Calculated properties

We ran HISS on Ga2CuPdCa(100) in I-4m2 (6.4 Å thick film) and found that its electron work function is 3.80 eV.

We ran r2SCAN+rVV10 on CoPSe(001) in Pbca (5.5 Å thick film) and found that its electron work function is 4.93 eV.